First-principles data

[r2SCAN] Bi2S3, two-dimensional structure, biaxial in-plane strain ε = +1%: effective mass of electrons = 0.16 mₑ
[PBE] Pb2ZrSnO6 (space group P4/mmm, tetragonal): effective mass of electrons = 0.30 mₑ
[RPBE] Ba2LaTaO6 (space group C2/m, monoclinic), biaxial ε∥ = -1%, (001) plane (remark: doubtful): effective mass of electrons = 0.77 mₑ
[rev-vdW-DF2] Sn7ZnO8 (space group Cm), +2% uniaxial strain along [100], other dimensions held (remark: doubtful: the k-points may have missed a band edge, or a crossing of bands): effective mass of electrons = 0.49 mₑ
[r2SCAN] MgZn3O4 (space group P3m1, trigonal), +3% (0001) biaxial strain, out-of-plane dimension fixed: effective mass of electrons = 0.23 mₑ
[PBEsol] HfZrO4 (space group Pc, monoclinic) (remark: doubtful): effective mass of electrons = 1.89 mₑ
[r2SCAN] MgZn2Te3 (space group Imm2): effective mass of electrons = 0.14 mₑ
[rVV10] BiSeBr (space group Pnma, orthorhombic), using the BiSBr cell parameters: effective mass of electrons = 0.28 mₑ
[PBE+D3(BJ)] WMo3S6Se2 (space group Cm, monoclinic), biaxial ε∥ = +1.5%, (100) plane (remark: doubtful): effective mass of electrons = 0.60 mₑ
[PBE+D3(BJ)] HgZn2Te3 (space group P63mc, hexagonal): effective mass of electrons = 0.04 mₑ
[PBE] KAgMnS2 (space group I-4m2, tetragonal) (remark: not the ground state): effective mass of electrons = 1.83 mₑ
[LDA] Sc4InN5 (space group R-3m, rhombohedral): effective mass of electrons = 0.35 mₑ